DFT results

When TaIr3Pd2 (P-3m1) is calculated with r²SCAN, the G is 133 GPa and the Young's modulus E is 343 GPa.
We ran r²SCAN+U on YCu31O48 (R3) and found that its G is 80 GPa and its Young's modulus E is 208 GPa.
When Pt3Bi4 (P-3m1) is calculated with r²SCAN+D4, the G is 22.8 GPa and the Young's modulus E is 62.5 GPa.
We ran r²SCAN on Ir5Ge3 (Pbam) and found that its G is 75 GPa and its Young's modulus E is 202 GPa.
When Ba4Zn5As4O3 (Pmna) is calculated with r²SCAN+rVV10, the G is 36 GPa and the Young's modulus E is 90 GPa.
We ran r²SCAN on Lu2Se3 (Ia-3) and found that its G is 27 GPa and its Young's modulus E is 69 GPa.
When (As2H4)(H2S)6(As4S4)4 (P-1) is calculated with r²SCAN+rVV10, the G is 4 GPa and the Young's modulus E is 11 GPa.
We ran r²SCAN on Pd5Tl3 (C2/c) and found that its G is 33 GPa and its Young's modulus E is 90 GPa.
We ran r²SCAN+rVV10 on CsY3In2Se6 (P-1) and found that its G is 16 GPa and its Young's modulus E is 40 GPa.
We ran r²SCAN on Li3Ag2AuGa6O12 (P-31m) and found that its G is 62 GPa and its Young's modulus E is 163 GPa.
We ran r²SCAN on CdAl4B7 (P-3m1) and found that its G is 75 GPa and its Young's modulus E is 187 GPa.
When TiPd (Pnma) is calculated with r²SCAN, the G is 52 GPa and the Young's modulus E is 141 GPa.